Computed values

formula  space group  case  functional  remark  result
initially clean NbN(100) with 7.7 nm⁻² of N replaced, each by 3 F  -  surface area of 0.78 nm² per cell  RPBE//r2SCAN+rVV10  a rebuilt layer, which a real surface needn't reach; r2SCAN+rVV10's magnetism here may be an artefact; the slab may be too thin  electronic work function 5.61 eV; change in work function from the unmodified surface 2.61 eV
hexagonal wurtzite Zn0.67Mg0.33O having Li on 8.33% of its cation sites and compensating vacancies on 4.17% of its O sites  -  zero stress, single Zn28Mg16Li4O46 SQS, homogeneous polarization switching via the nonpolar h-BN-like phase  r2SCAN+rVV10  not checked against measurements  activation barrier for ferroelectric switching 37.4 meV per formula unit; ΔE between final and initial polarization states, E_final − E_initial, with dopants kept on their original sites 11.0 meV per formula unit; half the switched polarization along c 73.9 μC/cm²
zinc-blende GaSb  F-43m  Si on Sb's site next to Te on Sb's site, charge 0, Cs symmetry, local vibrational mode: the 2nd highest of 3  DFT-r2SCAN  -  ν_harm 360 cm-1; vibrational wavenumber in the harmonic approximation using a cell with 64 sites and a single k point 365 cm-1; harmonic wavenumber for ²⁸Si → ³⁰Si isotopic substitution at the Si atom of the defect 350 cm-1
formation of [Sn(C6H4O2)(OH)4]²⁻ and 2 H2O from [Sn(OH)6]²⁻ and C6H6O2 in aqueous solution  -  ligand, in any protonation state: catecholate  ωB97M-V/SMD//B3LYP-D4 with no outer waters  not checked against measurements, and ωB97M-V/SMD's mean absolute error on binding constants is 9.3 log units  log10 equilibrium constant (25 °C) 11.0; ΔG°_rxn(25 °C) -62.6 kJ mol⁻¹
organosilicate glass (SiCOH) with 25% of its bridges as Si-CH2-Si (Si32C16O48H32 model)  -  reaction Si-C + CH3OH → Si-OCH3 + H-C of one molecule with one Si-C bond, a single 1.86 Å bond, picked for its low TS energy, between the attacked Si (bound to 3 O, 1 C) and the leaving C (bound to 2 H, 2 Si, angles to the bond 108°, 111°, 114°)  PBE0-D3(BJ) on r2SCAN+rVV10 geometries  not checked against measurements; the glass is a bond-switching model  energy of the unreacted molecule adjacent to the bond vs. the isolated molecule and guest-free glass -0.43 eV
Na at the fcc Cu Σ5 (310)[001] symmetric tilt GB  -  one solute per 0.81 nm² of boundary area  RPBE  only its sign in r2SCAN was checked against measurements  Rice-Wang strengthening energy per solute atom (positive = strengthening, negative = embrittling), solute left at its as-cleaved site -0.72 eV
gaseous HfOF2  -  name: difluorooxohafnium  binary-encounter-Bethe (BEB) theory on G0W0 levels//ωB97X-D3(BJ)  not checked against measurements  electron-impact ionisation rate coefficient for Maxwellian electrons at kT = 2 eV 1.1e-16 m³/s; electron-impact ionisation rate coefficient for Maxwellian electrons at kT = 3 eV 1.1e-15 m³/s; electron-impact ionisation rate coefficient for Maxwellian electrons at kT = 5 eV 8.3e-15 m³/s; electron-impact ionisation rate coefficient for Maxwellian electrons at kT = 10 eV 4.8e-14 m³/s
tetragonal P42/nmc Hf0.25Zr0.75O2 with La substituting 6.25% of the cation sites and charge-compensating vacancies on 1.56% of the O sites  -  σ = 0, single SQS configuration, Zr23Hf7La2O63  DFT (LDA)  not checked against measurements  calculated band gap Eg (counting any defect levels) 3.96 eV
CoSi2(111) (bare, Si-Co-Si termination)  -  F atom (bonded to Mo, and to Si of the surface; one of 3 alike) of intact adsorbed MoF6, coverage 0.91 × 10¹⁴ cm⁻²  PBEsol ΔSCF on r2SCAN+rVV10 geometries  not checked against measurements; partly dissociated, with a bond stretched by over 18%; at best metastable, as a reacted form is lower  ΔBE(F 1s) vs. F bonded to Mo in MoF6(g) (adsorbate-free surface work function Φ added) -2.15 eV
tetragonal (P42/nmc) HfO2 with Y on 12.5% of the cation sites, Ti on 6.25% of the cation sites and compensating vacancies on 3.12% of the O sites  -  stress-free, one quasi-random Hf26Y4Ti2O62 cell  DFT (LDA)  the same calculation in r2SCAN+rVV10 missed its lab check; the polar phase is strongly distorted; the tetragonal cell is distorted, and is tetragonal only on average  energy relative to the polar o-phase (Pca2_1) -26.2 meV per formula unit
near-interface O vacancy complexed with 2 H atoms for SiO2 on the polar faces of GaN  -  0.7 Å from the Ga-face GaN (0001) interface (interface 1) into the amorphous SiO2  TASK  one site in one model; a metastable level in HSE06; the same calculation in HSE06 missed its lab check  thermodynamic charge transition level ε(+2/+1) referenced to the GaN valence band maximum 1.85 eV; thermodynamic charge transition level ε(+1/0) referenced to the GaN valence band maximum 0.35 eV
second intermediate in the aqueous cleavage of the Si-O bond of SiF-O at a corner of the prism Si6O9, on the edge between its two triangles, whose other corners bear H (a cluster model of SiO2) by HF  -  3 further explicit waters, etchant at 1 mol/L, associative path; at this point: adduct  B3LYP-D4/C-PCM  -  silicon–oxygen separation along the bond to the leaving group 1.710 Å
cristobalite-like germanium diselenide  I-42d, No. 122  interstitial Mo (Mo_{i})  r2SCAN+rVV10 with HSE06 band edges  a lower state may be missing; less sure for a partly filled d or f shell; an unsure finite-size correction  E(+3/+2) - E_VBM 0.41 eV; E_CBM - E(+3/+2) 1.97 eV
the reaction Ta(CH3)2(NH)Cl2* + H* → Ta(CH3)(NH)Cl2* + CH4* on N-terminated ε-TaN(10-11)  -  -  harmonic transition-state theory on r2SCAN+rVV10//rev-vdW-DF2  the same calculation in rev-vdW-DF2 missed its lab check on barriers; a lower path, on which other bonds change too, may exist; the barrier may be far too high, as the path may not begin at the reactant's lowest pose  log10 of the forward rate constant in s⁻¹ at 200 °C, per site at unit coverages -9.9; log10 of the forward rate constant in s⁻¹ at 300 °C, per site at unit coverages -5.8; log10 of the forward rate constant in s⁻¹ at 400 °C, per site at unit coverages -3.0
Bi1 Sb1 Te3  P2/m, No. 10  Ga atom occupying a Bi lattice site (GaBi), atomically ordered alloy  DD-RSH-CAM  an unsure finite-size correction; spin-orbit coupling matters here, and is left out; a charge may not be stable; a lower state may be missing; this method missed its lab check  E(0/-2) - E_VBM 0.32 eV; E_CBM - E(0/-2) 0.15 eV
wurtzite AlN alloyed with Zn and Si at 16.7% and 16.7% of the cation sites, respectively  -  (0001)-oriented film at +3% epitaxial strain, biaxial, one Al32Zn8Si8N48 special quasirandom structure, uniform switching through the hexagonal layered (h-BN-type) phase  r2SCAN+rVV10  this method missed its lab check; real films switch at far lower fields  Ec (intrinsic, max. path slope, forward) 31.3 MV/cm; intrinsic coercive field from max. dE/dP along the path, backward switching 31.4 MV/cm
aqueous [PtCl2(OH)2(H2O)2] + 2 e⁻ ⇌ [PtCl2(OH)2]²⁻ + 2 H2O  -  -  ωB97M-V/SMD//B3LYP-D4 with 12 explicit outer waters plus a DLPNO-CCSD(T) correction found without them  the method's mean absolute error on like measurements is 0.08 V  standard reduction potential vs. SHE 0.67 V
vacuum-separated Hf0.5Zr0.5O2 (100) slab containing 8 cation planes and constructed from the tetragonal structure (space group P42/nmc)  -  indexed with a = 3.6 Å, b = 3.6 Å, c = 5.2 Å, alternating Hf/Zr layers, no adsorbates  one-shot HSE06 on r2SCAN+rVV10 orbitals and geometries  this method missed its lab check; it may have no barrier to the lower form; only metastable; the k-mesh can miss a band edge  ionization energy from the bulk VBM averaged over both surfaces 7.93 eV
amorphous In-Zn-O with In:Zn = 1:3  -  metal with a share of the trapped electrons at an O vacancy holding one H (charge -1; with two electrons trapped on metals)  HSE06 ΔSCF on r2SCAN geometries  not checked against measurements; a learned potential made the glass; most sites may ionize in a larger cell; some sites aren't minima in HSE06; some sites include a lasting rearrangement of the glass; most sites are probably less stable than at charge +1  dispersion (1 s.d.) of indium 3d core-level shifts among the 21 such sites occupied by indium 0.23 eV; dispersion (1 s.d.) of zinc 2p core-level shifts among the 25 such sites occupied by zinc 0.24 eV
wurtzite GaN  P63mc  Mg on Ga's site next to Sc on Ga's site, charge -1, atom: N with 2 Ga at 1.90 Å, 1 Mg at 2.03 Å and 1 Sc at 2.03 Å, 2.0 Å from the defect  HSE06 ΔSCF on r2SCAN geometries  such values missed their lab check  binding-energy shift of the N 1s photoemission peak from its position in the defect-free material -1.40 eV
SiH3OC(CH3)(CHC(CH3)(O)) adsorbed on Ni/Si-terminated NiSi(010) (axes b < a < c)  -  -  optB88-vdW//rev-vdW-DF2  the same calculation in rev-vdW-DF2 missed its lab check on binding energies; a lower, chelated state may have been missed  harmonic Gibbs free energy of adsorption at 10 Pa and 200 °C -1.30 eV; harmonic Gibbs free energy of adsorption at 10 Pa and 300 °C -0.94 eV; harmonic Gibbs free energy of adsorption at 10 Pa and 400 °C -0.59 eV
amorphous In-Ga-O with In:Ga = 1:2  -  O atom (bonded to 2 In and 2 Ga; 3.03 Å from the defect) at interstitial H (charge -1; as H on metal; nearest metals Ga at 1.6 Å, In at 2.1 Å, Ga at 2.8 Å, Ga at 2.8 Å and Ga at 2.8 Å)  HSE06 on r2SCAN geometries  such values missed their lab check; a learned potential made the glass; usually not the lowest form at this charge  electric quadrupole coupling constant C_Q of the O-17 nucleus -1.42 MHz
hexagonal lanthana  -  vanadium atom occupying a La lattice site, charge 0, spin 1, about C3v symmetry, nucleus: La with 7 O at 2.36 to 2.75 Å, 3.93 Å from the atom with the most spin, mean of 6 alike  r2SCAN on HSE06 geometries  -  net spin within the atom's Voronoi cell 0.003 electrons
the aqueous cleavage of the Ge-Ge bond of Ge(OH)2F-GeH3 (a cluster model of germanium) by water  -  3 further explicit waters, in pure water, associative path  r2SCAN-D4/SMD//B3LYP-D4  this method missed its lab check; in ωB97M-V/SMD it lies below a neighboring minimum, so is no barrier from that side  ΔG(separated reactants → H-transfer TS3) at 25 °C 138.9 kJ mol⁻¹
bixbyite indium(III) oxide  -  interstitial Na (Na_{i}), defects of charge +1 at 1 × 10²⁰ cm⁻³, no scattering by free electrons or holes  PBEsol (partly with r2SCAN force constants) + T-matrix and Boltzmann transport  the same calculation in r2SCAN missed its lab check on dopants that give free carriers; the defect's scattering is probably a little low  drop in κ_lat at room temperature 8.9 %; 1/κ_defective − 1/κ_pristine at room temperature 7.6 m K/kW
p(2×2)-reconstructed Ge(100) slab (initially adsorbate-free, tilted dimers) with HCl added at an areal density of 1.6 nm⁻²  -  recoil ejection of H from the surface, PKA: H with 1 H–Ge bond to the surface, depth from topmost atom: 0.51 Å, direction: outward normal, cell: 1.28 nm², temperature: 0 K  HSE06 on r2SCAN geometries  the same calculation in r2SCAN missed its lab check on differences between elements' cohesive energies  frozen-geometry removal energy E_rem of neutral H 3.13 eV
the reaction SiCl4* → SiCl3* + Cl* on Si-terminated MnP-type RhSi(011) (axes b < a < c) precovered with 12.6 Si per nm²  -  1.58 nm² cell  rev-vdW-DF2  the search may have missed a lower arrangement of the layer; the saddle is mainly another motion than the bond's breaking  r(Si···Cl) of the scissile bond in the transition structure 2.18 Å; magnitude of the imaginary frequency at the transition state in the rigid-slab approximation 32 cm-1; net Bader charge of the adsorbate at the transition state -0.47 e; zero-point vibrational energy correction to the forward reaction barrier -0.03 eV
the gas-phase protolysis Ta(CH3O)2(NH2)3 + NH3 → Ta(CH3O)(NH2)4 + CH3OH  -  -  r2SCAN-D4//ωB97X-D3(BJ)  the same calculation in ωB97M-V missed its lab check on transition metals' reaction enthalpies  ΔrH(298 K) 86.8 kJ mol⁻¹
reaction Ir(cod)(Cp)* → Ir(cyclo[CCHCHCHCH])(cod)* + H* on Ir(211) precovered with 5.5 H per nm²  -  1.82 nm² cell, cod: 1,5-cyclooctadiene  r2SCAN+rVV10//rev-vdW-DF2  the same calculation in rev-vdW-DF2 missed its lab check on clean surfaces' barriers; the barrier may be far too high, as the path may not begin at the reactant's lowest pose  transition-state energy relative to the gas-phase reactant -2.53 eV
gas-phase oxygen transfer TaHCp2 + N2O → TaH(O)Cp2 + N2  -  -  PBE0-D3(BJ)//ωB97X-D3(BJ)  the same calculation in ωB97M-V missed its lab check on activation energies; strong spin-orbit coupling is left out; a far lower saddle may exist  enthalpy barrier at 298 K with respect to the free reactants on the triplet potential energy surface 38.3 kJ mol⁻¹
β-silicon nitride  -  Re atom occupying a Si lattice site (ReSi), charge +1, spin 1, about Cs symmetry, nucleus: Si with 4 N at 1.72 to 1.74 Å, 3.09 Å from the atom with the most spin, mean of 2 alike  DD-PBE0 on HSE06 geometries  -  net spin within the atom's Voronoi cell 0.014 electrons
clean (001) face of TiSi2 in the C54 structure  -  C atom (in C2H6Al; bonded to 3 H and Al) of reacted AlHMe2 (split into C2H6Al (on Si and Ti) and H (on Si and Ti)), coverage 0.64 × 10¹⁴ cm⁻²  PBEsol ΔSCF on r2SCAN+rVV10 geometries  its lab check passed, but had no case like this; the thin slab distorts; the surface is metastable, as it has a lower form; other products may be lower  BE(C 1s) relative to the Fermi edge with single-line experimental calibration 284.17 eV